Computed values

According to optB88-vdW//rev-vdW-DF2, the reaction (CH3)3CNH2* → CH3C(CH2)(CH3)NH2* + H* on Ru(0001) precovered with 5.9 CH3 per nm² (1.02 nm² cell) (remark: the same calculation in rev-vdW-DF2 missed its lab check on clean surfaces' barriers) has an activation barrier from the adsorbed reactant of 0.74 eV and an energy of the transition state less that on the clean surface, both relative to the gas of 0.64 eV. At the r2SCAN with a full core hole level, an O atom (neighbours Ga at 1.85 Å (which has 5 O), Zn at 1.85 Å (4 O), In at 2.11 Å (5 O)) in low-density a-InGaZnO4 (ρ = 5.24 g/cm³) (defect-free, quenched sample 7, 1 eV broadening, energy scale calibrated to ZnO's measured peak) (remark: not checked against measurements; a learned potential made the glass) shows a peak cross-section of the O K-edge absorption (1st of 3 peaks) of 1.41 Mb, a peak cross-section of the O K-edge absorption (2nd of 3 peaks) of 0.35 Mb and a peak cross-section of the O K-edge absorption (3rd of 3 peaks) of 0.34 Mb. According to DFT-r2SCAN, the Ti(In)–N(O) pair in bixbyite In2O3 (charge 0, on the In site with 6 O at 2.13 to 2.23 Å, atom: N with 1 Ti at 1.86 Å and 3 In at 2.22 to 2.25 Å, part of the defect) has a Bader charge of N (ground state) of -1.47 e. According to PBEsol on HSE06 geometries, the Li(i)–Mg(Si) pair in α-quartz SiO2 (charge 0, spin 1/2, about C1 symmetry, nucleus: Mg with 4 O at 1.83 to 1.99 Å and 1 Li at 2.60 Å, part of the defect, 1.99 Å from the atom with the most spin) has a quadrupole coupling eQVzz/h of ²⁵Mg of -13.6 MHz and a net spin on the atom (in its Voronoi cell) of -0.003 electrons. According to optB86b-vdW on r2SCAN geometries, vacancy-mediated migration of Rh in RuAl (Pm-3m) (on Ru's site, paired with a vacancy of Ru, rich limits set by the pure elements or spontaneous vacancies, ignoring other compounds) (remark: the same calculation in r2SCAN missed its lab check; diffusion in real samples may be far faster) has an activation energy of diffusion with equilibrium vacancies (Ru-rich) of 3.83 eV and an activation energy of diffusion with equilibrium vacancies (Al-rich) of 2.57 eV. At the DFT (LDA) level, beryllium and tin co-doped GaN, hexagonal BN-like polymorph with planarity enforced, 12.5% and 12.5% of cation sites respectively (stress-free, one quasi-random Ga36Be6Sn6N48 cell) (remark: not checked against measurements) shows a lattice constant a of 3.259 Å and a lattice constant c of 4.791 Å. According to DFT-r2SCAN, an unsupported 2.84-nm-thick nanosheet with (10-10) faces, made of Ni2Al3 (P-3m1) (25 atomic layers, both faces Al-terminated) (remark: not checked against measurements) has an excess energy over the bulk crystal (0 K, surplus atoms referred to Al metal) of 0.094 eV/atom and an excess energy per nominal surface area (0 K, surplus atoms referred to Al metal) of 1.59 J/m². According to PBE0-D3(BJ) on r2SCAN+rVV10 geometries, one N2 molecule in Nb2O5 in non-crystalline form (at one cell's lowest site, centred 2.4 Å from the nearest atom of the undisturbed glass, closest contact N to O 2.61 Å) (remark: not checked against measurements; a learned potential made the glass) has a solution energy (from the free gas, negative if bound) of 0.02 eV. According to LAK with a full core hole on r2SCAN geometries, an O atom (neighbours Zn at 1.94 Å (which has 4 O), Zn at 1.95 Å (5 O), Zn at 1.96 Å (4 O), Zn at 2.02 Å (4 O)) in amorphous 2:1:2 indium-gallium-zinc oxide (defect-free, quenched sample 5, 1 eV broadening, energy scale calibrated to ZnO's measured peak) (remark: such values missed their lab check; a learned potential made the glass) has an onset of the O K-edge absorption (where the cross-section reaches 0.25 Mb) of 532.41 eV, a centroid of the O K-edge absorption (over 528 to 548 eV) of 538.62 eV, a peak energy of the O K-edge absorption (1st of 2 peaks) of 535.8 eV and a peak energy of the O K-edge absorption (2nd of 2 peaks) of 542.7 eV. According to PBEsol on r2SCAN geometries, In_i in amorphous La2O3 (charge +2, Fermi level at mid-gap, mean over cells' lowest sites) (remark: not checked against measurements; a learned potential made the glass; an electronic state is unsure; the glass settled further in some cells; this method may prefer other sites) has a solution energy (against bulk In) of 0.39 eV and a solution energy (against a free In atom) of -2.34 eV. At the RPBE//r2SCAN+rVV10 level, the reaction N-SiH2Cl* + NH3 + NH3 → N-SiH2(NH2)* + NH3·HCl (co-reactant's ligand exchange; following N-H* + SiH2Cl2 → N-SiH2Cl* + HCl; the grafted Si is bonded to one NH of the surface) on β-Si3N4(0001) with 6.0 NH2 and 6.0 NH per nm² (1.50 nm² cell) (remark: not checked against measurements) shows a co-adsorption energy of both molecules before reaction (negative if bound) of 0.10 eV and a reaction energy (from the separated reactants to the adsorbed products, before desorption) of 0.25 eV. According to DFT-HSE06, Fe on B's site in BN (F-43m) (net spin 5 μB at charge 0 and 4 μB at charge -1) has a mass-weighted displacement ΔQ between the charge states (0/-1) of 0.35 amu^½ Å and a largest displacement of an atom between the charge states (0/-1) of 0.03 Å. At the LAK on r2SCAN geometries level, a Zn atom (bonded to 4 O at 1.90 to 2.00 Å) in a-InZnO (In:Zn = 1:1) (defect-free, quenched sample 6) (remark: such values missed their lab check; a learned potential made the glass) shows a quadrupole coupling C_Q of ⁶⁷Zn of 17.9 MHz. According to CCSD(T)//ωB97X-D3(BJ), gaseous MgCl(NEt2) (name: chloro(diethylamido)magnesium) (remark: not checked against measurements) has a vertical ionization energy of 7.77 eV, an adiabatic ionization energy of 7.51 eV, an adiabatic electron affinity of 0.59 eV and an anion vertical detachment energy of 1.53 eV. According to ωB97M-V/SMD//B3LYP-D4, the SiH2(SiH3)-SiH3 + HO2⁻ reaction in water (Si–Si bond oxidation, silicon cluster model) (no further explicit waters, etchant at 1 mol/L, multistep oxidation) (remark: this method missed its lab check; with so few waters the separated reactants lie too high, so the etchant seems too reactive) has a Gibbs energy of the reactant complex relative to the separated reactants (25 °C) of 22.6 kJ/mol, a Gibbs energy of the first intermediate relative to the separated reactants (with the bond whole, 25 °C) of -9.8 kJ/mol, a Gibbs energy of the second transition state relative to the separated reactants (Si-O forms and Si-O breaks, 25 °C) of 19.7 kJ/mol, a Gibbs energy of the second intermediate relative to the separated reactants (adduct, 25 °C) of -8.5 kJ/mol, a Gibbs energy of the third transition state relative to the separated reactants (Si-O forms, Si-Si breaks and O-O breaks, 25 °C) of 20.7 kJ/mol and a Gibbs energy of the product complex relative to the separated reactants (25 °C) of -510.0 kJ/mol. At the binary-encounter-Bethe (BEB) theory on G0W0 levels//ωB97X-D3(BJ) level, gaseous MoO2Cl(NMe2) (name: chloro(dimethylamido)dioxomolybdenum) (remark: not checked against measurements) shows an electron-impact ionization rate coefficient (Maxwellian electrons, kT = 2 eV) of 3e-16 m³/s, an electron-impact ionization rate coefficient (Maxwellian electrons, kT = 3 eV) of 2.9e-15 m³/s, an electron-impact ionization rate coefficient (Maxwellian electrons, kT = 5 eV) of 2.1e-14 m³/s and an electron-impact ionization rate coefficient (Maxwellian electrons, kT = 10 eV) of 1.2e-13 m³/s. At the HSE06 on r2SCAN+rVV10 geometries level, the P21/c monoclinic phase of HfO2 with Ca dopants at 6.25% of cation sites and charge-neutralizing O vacancies at 3.12% of sites (clamped to the polar phase's (001) plane at +2% biaxial strain, in its own lowest orientation, one quasi-random Hf30Ca2O62 cell) (remark: not checked against measurements) shows a highest filled level relative to the polar Pca21 film's (aligned at the anions) of 0.07 eV and a lowest empty level relative to the polar Pca21 film's (aligned at the anions) of 0.08 eV. At the optB88-vdW//rev-vdW-DF2 level, the elementary step cod* + O* → cyclo[CH2CH2CHCHCH2CHCHCH]* + OH* on the Ir(100) surface (cod: 1,5-cyclooctadiene) (remark: not checked against measurements) shows a reaction energy (each species adsorbed separately) of -0.68 eV. According to DFT-r2SCAN, C_Si at the Si core of the basal-plane 90° Shockley partial dislocation in SiC (P6_3mc) (4H polytype, Burgers vector 1/3⟨1-100⟩, line along ⟨11-20⟩, glide plane (0001), core structure: glide set, with the double-period reconstruction, one defect per 12.3 Å of line) has a distance from C to its nearest atom (in the bulk, charge 0) of 1.67 Å, a Löwdin charge of C (in the bulk, charge 0) of 0.11 e and a relaxation volume (in the bulk, charge 0) of -9.8 Å³. According to r2SCAN+rVV10//rev-vdW-DF2, CH3N(CH3)CHCH2 adsorbed on Al-terminated NiAl(100) (remark: the same calculation in rev-vdW-DF2 missed its lab check) has an adsorption energy (negative if bound) of -2.64 eV and a formation energy (against CH4(g), NH3(g) and H2(g)) of 2.33 eV. At the DFT-r2SCAN level, a Ga atom (bonded to 4 O; 3.76 Å from the defect) at an O vacancy holding one H (charge -1; as H on metal; the missing O was bonded to 3 In; nearest metals In at 1.4 Å, In at 2.2 Å, In at 2.6 Å, In at 3.6 Å and Ga at 3.8 Å) in amorphous 4:1:1 indium-gallium-zinc oxide (remark: not checked against measurements; a learned potential made the glass; metals trap two of the electrons, and in HSE06 such forms are almost never as stable as charge +1; includes a lasting rearrangement of the glass; without the cell's charged background, about 0.2 eV higher per unit of positive charge; with the core hole its sign may differ) shows an initial-state Ga 1s binding-energy shift (relative to its element's mean in the defect-free film) of 0.03 eV and an initial-state Ga 1s binding-energy shift (relative to the same atom without the defect) of -0.10 eV. According to ωB97M-V/C-PCM//B3LYP-D4, aqueous Ge-Si scission with OH⁻ as the etching species (Ge(SiH3)(OH)2-SiH3 cluster for SiGe) (2 further explicit waters, etchant at 1 mol/L, associative path) (remark: this method missed its lab check; ωB97M-V's barriers for Ge and SiGe are far above those from measured etch rates) has a Gibbs energy barrier at 25 °C (largest rise from the reactants or any minimum reached first) of 50.7 kJ/mol and a log10 of the Eyring rate per bond in s⁻¹ (25 °C, 1 mol/L of etchant) of 3.9. According to DFT-PBEsol, niobium replacing aluminum at the 60-degree (1/2)⟨110⟩ dislocation in Al (Fm-3m) (Burgers vector 1/2⟨110⟩, line along ⟨110⟩, glide plane (111), one defect per 8.5 Å of line) has a distance from Nb to its nearest atom (in the bulk) of 2.81 Å and a Löwdin charge of Nb (in the bulk) of 0.10 e. At the DFT-r2SCAN level, an ordered alloy with magnesium at a site fraction x = 1/8 on the indium sublattice of InP (F-43m) (neutral In7MgP8 cell of symmetry F-43m, in shear on (111) along [11-2], other stresses relaxed) shows a strain normal to the plane (at 21% shear strain) of -0.8 %, a strain normal to the plane (at 24.5% shear strain) of -1.1 %, a strain normal to the plane (at 28% shear strain) of -1.4 %, a strain normal to the plane (at 31.5% shear strain) of -1.7 %, a strain normal to the plane (at 35% shear strain) of -2.0 % and a strain normal to the plane (at 36.8% shear strain) of -2.2 %. According to DFT-r2SCAN, an O atom (bonded to 4 Zn; 3.41 Å from the defect) at an O vacancy (charge +2; the missing O was bonded to 1 Ga and 2 Zn; nearest metals Zn at 1.7 Å, Ga at 2.6 Å, Zn at 3.1 Å, Zn at 3.2 Å and Ga at 3.3 Å) in a-GaZnO (Ga:Zn = 1:2) (remark: not checked against measurements; a learned potential made the glass; without the cell's charged background, about 0.2 eV higher per unit of positive charge; with the core hole its sign may differ) has an initial-state O 1s binding-energy shift (relative to its element's mean in the defect-free film) of -0.63 eV and an initial-state O 1s binding-energy shift (relative to the same atom without the defect) of -0.20 eV. According to r2SCAN on HSE06 geometries, technetium substituting for gallium in gallium phosphide (GaP) (q = -1, S = 1/2, approximately C_3v symmetry) has a net spin on all the Ga atoms of 0.21 electrons, a net spin on all the P atoms of 0.30 electrons and a net spin on all the Tc atoms of 0.50 electrons. At the DFT-HSE06 level, the Y(Ge)–F(O) pair in α-quartz GeO2 (P3_121) (charge +1, spin 1/2, about C1 symmetry, nucleus: Ge with 4 O at 1.71 to 1.77 Å, 4.03 Å from the atom with the most spin) shows a quadrupole coupling eQVzz/h of ⁷³Ge of 29.5 MHz, a field-gradient asymmetry η of 0.56 and a net spin on the atom (in its Voronoi cell) of 0.000 electrons. At the HSE06-D3(BJ)//r2SCAN+rVV10 with a ωB97M-V cluster correction level, the etch step (*Ge)2(*GeH)Ge(OH) + HF(g) + H2O(g) → (*Ge)2GeF(OH) + *GeH2 + H2O(g) (HF breaking the Ge-Ge dimer bond, with H2O as the proton's relay) on Ge(100)-(2×1) fully covered by OH–Ge–Ge–H dimers, all oriented the same way within the row (at the Ge that starts bonded to O at 1.80, Ge at 2.44, Ge at 2.45 and Ge at 2.51 Å, whose 2.51 Å bond breaks, 1.28 nm² cell) (remark: not checked against measurements) shows a co-adsorption energy of both molecules before reaction (negative if bound) of -1.43 eV, a reaction energy (from the separated reactants to the separated products) of -0.58 eV, a reaction energy (from the separated reactants to the adsorbed products, before desorption) of -1.12 eV and a desorption energy of the gaseous product of 0.54 eV. According to DFT-HSE06, near-interface O vacancy in HfSiO4/Si(001) (7.1 Å into the amorphous HfSiO4 from interface 1, the upper (001) face of Si against HfSiO4, at a site bonded to 2 Hf + 1 Si) (remark: one site in one model; a metastable level; this method missed its lab check; includes rebonding) has a mass-weighted displacement ΔQ between the charge states (+1/0) of 8.2 amu^½ Å. According to DFT-r2SCAN, one Cl atom replacing one O atom in amorphous Ga-Zn oxide (Ga:Zn atomic ratio 1:1) (Fermi level at the conduction band minimum, against ½Cl2 and ½O2) (remark: a learned potential made the glass; not checked against measurements) has a standard deviation over sites of the formation energy (charge +1) of 0.29 eV. According to DFT-PBEsol, the band of the rock of CH3 bonded to N (mixed with the antisymmetric deformation of CH3 bonded to N; the highest in wavenumber of 3 such; one mode per cell) at the reacting site before the step O-H* + O-SiMe2(NMe2)* → (O)2SiMe2* + HNMe2 (earlier: SiMe2(NMe2)2 binds at O-H and loses NMe2 as HNMe2) on OH-terminated α-Al2O3(0001) with 15.3 bridging OH nm⁻² (1.4 nm² cell) (remark: not checked against measurements; rough, from few k-points) has an infrared intensity (per cell, summed over both in-plane directions) of 47 km/mol. According to r2SCAN+rVV10, a Ru atom (in C14H17Ru; bonded to 7 C, and to 3 Ta of the surface) of reacted Ru(EtCp)2 (split into C14H17Ru (on Ta) and H (on Ta)) on bare Ta(110) slab (coverage 0.81 per nm²) (remark: other products may be lower) has a shortest bond length Ru-C of 2.21 Å, a longest bond length Ru-C of 2.50 Å, a shortest bond length Ru-Ta (to the surface) of 2.65 Å, a longest bond length Ru-Ta (to the surface) of 2.99 Å and a height above the adsorbate-free surface's top heavy atom of 2.2 Å.